DFT results

compound  symmetry  method  result
ZnCo2V2  P4/mbm  r²SCAN  first-neighbor distance r(V–Co) 2.35 Å; first-neighbor distance r(Co–Zn) 2.61 Å
NbZrSc14  Amm2  r²SCAN  average volume of scandium atoms by Bader partitioning 20.7 Å³; average volume of zirconium atoms by Bader partitioning 43.5 Å³; average volume of niobium atoms by Bader partitioning 47.0 Å³
V4MnRu  P4/mmm  r²SCAN  unscreened Drude plasma frequency ħω_p 3.69 eV; lowest of the three principal unscreened plasma energies 2.39 eV; lowest-energy plasmon 10.52 eV; solar absorptance of an opaque sample 38 %; T_vis of a 10 nm film 13 %; energy width ΔE of the hyperbolic window 0.00 eV
Ti3NiS6  P-31c  r²SCAN  Ni 3d projected DOS at the Fermi level (states/eV per Ni atom) 0.77; Ti 3d projected DOS at the Fermi level (states/eV per Ti atom) 0.86; S 3p projected DOS at the Fermi level (states/eV per S atom) 0.10